Simulation summary

Sr4TiCoO8 (space group Cmmm), neutral O interstitial, 28-atom cell | r2SCAN (remark: doubtful) | cell spin magnetic moment: 2 μ_B
As2Ba2Ca2O (space group I4/mmm), Te incorporated on the As sublattice (Te(As)), on 1 of 10 sublattice sites | MACE-MPA-0 (machine-learned potential) | substitutional energy: -0.45 eV
Cu2HgS4Si (space group Pmn21), Te incorporated on the Cu sublattice (Te(Cu)), on 1 of 8 sublattice sites | PET-OMat-S (machine-learned potential) | substitutional energy: 1.95 eV
Mg3Zr4(0001) surface (space group P63/m), 9.9 Å thin film | r2SCAN | electronic DOS in a window of about ±0.2 eV centered on the Fermi energy: 1.016 states/eV per atom